DFT results

[PBEsol ΔSCF on r2SCAN+rVV10 geometries] pristine copper (111) substrate, surface Cu atom (bonded to 9 Cu, and to O of the adsorbate; 0.1 Å above the adsorbate-free surface's top heavy atom) beside intact adsorbed SiPh(OMe)3, surface coverage 0.67 nm⁻² (remark: its lab check passed, but had no case like this): BE(Cu 2p3/2) relative to the Fermi edge with single-line experimental calibration = 932.50 eV, Cu 2p3/2 BE shift from the substrate signal = -0.31 eV